First-principles data

Q³ α-cristobalite SiO2(101) surface (4.9 SiOH nm⁻²), band of the rock of CH3 bonded to N (mixed with the antisymmetric N-C stretch of CH3 bonded to N; the 3rd highest in wavenumber of 3 such; 6 modes per cell) at the reacting site after the step Ge-O-H* + Hf(NMe2)4 → Ge-O-Hf(NMe2)3* + HNMe2 (earlier: GeCl4 binds at O-H and loses Cl as HCl, then H2O replaces the grafted group's Cl with OH, releasing HCl (three times)), lateral cell size 1.6 nm²; PBEsol (remark: not checked against measurements; the product may have lower forms); infrared intensity (per cell, field normal to the surface) 15 km/mol
iodine-doped 2H-MoS2 (P63/mmc) at a doping level of 7.7×10²⁰ atoms/cm³ (2.08% S-site substitution), bulk layered host at its undoped r2SCAN+rVV10 lattice constants, regularly spaced neutral dopants, without spin-orbit effects; LAK on r2SCAN+rVV10 geometries (remark: not checked against measurements; its carriers are neither clearly free nor bound); magnetic moment per dopant 0.92 μB; magnetic moment on I 0.04 μB; magnetic moment on I's neighbors 0.76 μB
amorphous In-Ga-Zn oxide (In:Ga:Zn = 2:1:1), O atom (neighbours In at 2.02 Å (which has 5 O), In at 2.06 Å (6 O), In at 2.12 Å (6 O)), defect-free, quenched sample 6, 1 eV broadening, energy scale calibrated to ZnO's measured peak; r2SCAN with a full core hole (remark: such values missed their lab check; a learned potential made the glass); onset of the O K-edge absorption (where the cross-section reaches 0.25 Mb) 531.16 eV; centroid of the O K-edge absorption (over 528 to 548 eV) 538.69 eV; peak energy of the O K-edge absorption (1st of 3 peaks) 532.5 eV; peak energy of the O K-edge absorption (2nd of 3 peaks) 539.9 eV; peak energy of the O K-edge absorption (3rd of 3 peaks) 544.6 eV
Al1 Rh1 (Pm-3m), randomly distributed substitutional Ti on Al sites, 12% of Al sites, equivalent to 6.1 per 100 total lattice sites; PBEsol; density 8.25 g/cm³; volume change from the perfect crystal with as many sites (uncertain by 0.5 points or more) 1.6 %
otherwise clean GaAs(110) surface, reaction H* + H* → H2(g) (recombinative desorption) at two bonded surface atoms (In-H and As-H), 1.35 nm² slab cell; transition-state theory on HSE06-D3(BJ)//r2SCAN+rVV10 (remark: r2SCAN+rVV10 missed its lab check on barriers; a higher saddle may lie on the way); log10 of the rate constant of crossing the barrier in s⁻¹ (400 °C) 2.3; log10 of the rate constant of crossing the barrier in s⁻¹ (550 °C) 4.3; log10 of the rate constant of crossing the barrier in s⁻¹ (700 °C) 5.7
NH2/H-terminated AlN(10-10) (one NH2 on each surface Al, one H on each surface N), band of the Al-N stretch of NH2 bonded to Al (2 modes per cell) at the reacting site after the step N-H* + Hf(NMe2)4 → N-Hf(NMe2)3* + HNMe2, lateral cell size 0.9 nm²; rev-vdW-DF2 (remark: the product may have lower forms); harmonic wavenumber (intensity-weighted mean) 715 cm-1
baddeleyite (ZrO2), Ca on the Zr site paired with C on the O site, charge -1, spin 1/2, on the O site with 3 Zr at a mean 2.09 Å, about C1 symmetry, nucleus: Zr with 7 O at 2.05 to 2.27 Å, 3.13 Å from the atom with the most spin; HSE06 (remark: the isotropic part is numerically unsure by about 3 MHz; the isotropic part lacks core polarization); principal ⁹¹Zr hyperfine value (smallest in size) -13.6 MHz; principal ⁹¹Zr hyperfine value (middle in size) -14.3 MHz; principal ⁹¹Zr hyperfine value (largest in size) -20.2 MHz
ordered In0.25Al0.75As (P-43m), Bi on the Al site, ordered alloy, under the most favorable growth conditions for the defect, Δμ_Bi = 0 eV and Δμ_Al = -1.2 eV relative to the elemental phases; r2SCAN with HSE06 band edges (remark: not checked against measurements); formation energy with Fermi level at valence band top (charge +2) 0.10 eV; formation energy with Fermi level at valence band top (charge +1) 0.47 eV; formation energy with Fermi level at valence band top (charge 0) 1.39 eV; formation energy with Fermi level at valence band top (charge -1) 3.64 eV; formation energy with Fermi level at valence band top (charge -2) 6.06 eV; formation energy with Fermi level in mid gap 1.39 eV
Co(CO)3 + CH3OH → CoH(CH3O)(CO)3 (gas phase, oxidative addition); transition-state theory with Eckart tunneling on ωB97M-V//ωB97X-D3(BJ) (remark: this method missed its lab check on rates; may be far slower at low pressure); log10 of the rate constant in cm³ molecule⁻¹ s⁻¹ (100 °C, high-pressure limit) -27.1; log10 of the rate constant in cm³ molecule⁻¹ s⁻¹ (200 °C, high-pressure limit) -24.3; log10 of the rate constant in cm³ molecule⁻¹ s⁻¹ (300 °C, high-pressure limit) -22.4; log10 of the rate constant in cm³ molecule⁻¹ s⁻¹ (400 °C, high-pressure limit) -21.0
gaseous MgEt2, name: diethylmagnesium; binary-encounter-Bethe (BEB) theory on G0W0 levels//ωB97X-D3(BJ) (remark: not checked against measurements); electron energy at the peak of the ionization cross section 64 eV
wurtzite GaN, Mn on the Ga site paired with F on the N site, charge +1, spin 5/2, about Cs symmetry, nucleus: Ga with 4 N at 1.90 to 1.97 Å, 3.2 Å from the atom with the most spin, mean of 2 alike; DD-PBE0 on HSE06 geometries (remark: the isotropic part lacks core polarization); isotropic ⁶⁹Ga hyperfine coupling a 11.7 MHz; axial ⁶⁹Ga hyperfine coupling b (A∥ = a + 2b) 0.74 MHz
ordered Ga0.5Al0.5Sb (P-4m2), Cl on the Sb site, alloy with an ordered atomic arrangement; HSE06; distance from the Cl atom to its nearest neighbour, Al (charge +2) 2.41 Å; displacement of the Cl atom from the lattice site (charge +2) 0.46 Å; distance from the Cl atom to its nearest neighbour, Al (charge 0) 2.36 Å; displacement of the Cl atom from the lattice site (charge 0) 1.17 Å; distance from the Cl atom to its nearest neighbour, Al (charge -1) 2.34 Å; displacement of the Cl atom from the lattice site (charge -1) 1.28 Å